HSE06 + Boltzmann transport with a constant mean free path run on Ca₂Rh₅B₄ (No. 69), r2SCAN structure, axes a < b < c (remark: the same calculation in r2SCAN missed its lab check) finished: ordinary Hall effect (OHE) coefficient in a weak a-axis magnetic field at 295 K (negative for electrons) = 1.44 ×10⁻¹⁰ m³/C, low-field ordinary Hall constant at 295 K for a field applied along the b direction (positive if hole-like) = 7.09 ×10⁻¹⁰ m³/C, R_H (ordinary, B → 0, B ∥ c, T = 295 K, negative if electron-like) = 4.98 ×10⁻¹⁰ m³/C, directionally averaged low-field Hall coefficient R_0 at T = 295 K = 4.50 ×10⁻¹⁰ m³/C
DD-r2SCAN run on hexagonal La₂O₃ (No. 164), oxygen monovacancy, on the O site with 4 La neighbours at a mean 2.39 Å, net spin 1 μB at charge -1 and 2 μB at charge -2, in a metastable form at charge -1 (remark: one charge is never the lowest (negative U); the spin is unsure; such values missed their lab check) finished: vertical absorption energy for exciting an electron from the defect at charge -2 to the conduction band = 1.59 eV
rev-vdW-DF2 run on NH on the Si-terminated (110) surface of Mo₃Si finished: d(N_ads–Si_surf), shortest = 1.76 Å, d(N_ads–Mo_surf), shortest = 2.15 Å, N–H bond distance in the adsorbate = 1.02 Å
ωB97X-D3(BJ) run on gaseous AlFBr, name: bromofluoroaluminium finished: charge on the Al atom from Hirshfeld population analysis (HPA) = 0.48 e, charge on the F atom from Hirshfeld population analysis (HPA) = -0.30 e, charge on the Br atom from Hirshfeld population analysis (HPA) = -0.17 e, Hirshfeld spin on Al = 0.81, Hirshfeld spin on F = 0.06, Hirshfeld spin on Br = 0.14